DFT results

an O vacancy with added NH near the interface of monoclinic HfO2(001) on amorphous SiO2 (0.2 Å into the monoclinic HfO2 from interface 1) was studied in TASK (remark: one site in one model; a metastable level in HSE06; the same calculation in HSE06 missed its lab check), where its (+1/0) charge transition level above the VBM of monoclinic HfO2 equals 0.06 eV.